Computed values

Calculations on a loss peak (mostly the umbrella of CH3 bonded to Si) in the infrared difference spectrum (after less before, reacting groups only, field normal to the surface, 20 cm-1 line width) of the step O-SiMe3* + Si2Cl6 → O-Si(SiCl3)Cl2* + SiMe3Cl (earlier: SiMe3(NMe2) binds at O-H and loses NMe2 as HNMe2; SiCl3 = trichlorosilyl) on α-cristobalite SiO2(101) with a single-silanol density of 4.9 nm⁻² (1.6 nm² surface cell) with r2SCAN+rVV10 (remark: not checked against measurements; the product may have lower forms) yield an infrared (IR) absorption intensity lost per simulation cell, as for one line of the same height of 16 km/mol.